Calculated properties

[r²SCAN+rVV10] W3Te4Se2 [P3m1]: mean electron mass = 0.46 m_e
[HSE] ordered RuTe0.5Se1.5 [#6]: calculated band gap with spin-orbit coupling = 0.07 eV
[r²SCAN] CaPtTeO6 [#163]: bulk modulus = 115 GPa
[r²SCAN] FePt6Au [P4/mmm]: states at the Fermi level = 0.80 per eV per atom
[r²SCAN+rVV10] C6H4N6 [#14]: distance to the next valence band = 0.00 eV
[HSE] Li4FeSbO6 [#5]: calculated band gap = 3.82 eV
[r²SCAN+U] Ba6La2Fe4O15 [#9]: volume = 16.2 Å³/atom
[r²SCAN] Pt6Cu5Al [#65]: mean Bader basin volume (Pt) = 17.9 Å³, mean Bader basin volume (Cu) = 10.1 Å³, mean Bader basin volume (Al) = 4.7 Å³
[r²SCAN] LaIr2Zn5 [#71]: electrons per atom (filled shells, La 5d) = 2.5, band centre from the Fermi level (filled shells, La 5d) = -2.57 eV, electrons per atom (filled shells, La 4f) = 0.2, band centre from the Fermi level (filled shells, La 4f) = -1.81 eV, electrons per atom (filled shells, Ir 5d) = 8.5, band centre from the Fermi level (filled shells, Ir 5d) = -2.58 eV
[r²SCAN] Fe2IrPd [P4/mmm]: largest spin moment within a sphere = 3.29 μB
[r²SCAN] HfZr2Fe3 [#123]: largest spin moment within a sphere = 1.38 μB
[r²SCAN] Hf8C3P2N3 [P-3m1]: states at Fermi level with spin-orbit coupling = 0.19 per eV per atom, cohesive energy with spin-orbit coupling = 7.19 eV/atom